First-principles data

Crystal  Symmetry  Case  Functional  Remark  Result
AgCu4Bi  F-43m  Pt substituting for Ag, 1 in 4  r²SCAN  doubtful  energy of substitution -0.27 eV
Cu7In  No. 225  neutral copper vacancy (next to 12 Cu), In-rich limit, 32-atom supercell  PET-OMat-S (machine-learned potential)  -  defect formation enthalpy ΔHf 1.22 eV
Fe2AlSi  No. 123  substitutional copper on the iron site, 1 of 16 replaced  PBEsol  -  energy of substitution 0.77 eV
Sr2AgZn(110) surface  No. 123  slab thickness = 8.2 Å  r2SCAN+SOC  -  WF 2.73 eV
AgCdGaTe2Se  No. 9  -  PET-OMat-S (machine-learned potential)  -  G_VRH 14.77 GPa; VRH-averaged elastic modulus E 39.46 GPa; maximum zone-centre phonon frequency ω_max of the modelled cell 222.8 cm⁻¹; energy of mixing ΔE_mix (reference states: AgCdGaTe3 and AgCdGaSe3, both in space group Cc) -1.740 meV atom⁻¹; νH 0.336; polycrystalline P-wave velocity 3.283 km/s
KBrF6(11-20) surface  No. 166  slab thickness = 3.8 Å  HSE06  -  mean nearest-neighbour distance 1.975 Å; slab thickness d between the centres of the outermost atoms 2.585 Å; shortest interatomic distance 1.858 Å
Mo2Ir3Pt3  Pm  -  LDA  doubtful: it includes the strain energy of another functional's geometry  E_f -0.23 eV/atom
EuAl3B4O12  No. 155  substitutional sulfur on the oxygen site (site 2 of 3), 1 of 24 replaced  HSE06  -  electronic DOS in a window of about ±0.4 eV centered on the Fermi energy 0.000 states/eV per atom; total spin magnetic moment of the cell 12 μ_B; max. atomic spin moment ms 5.991 μ_B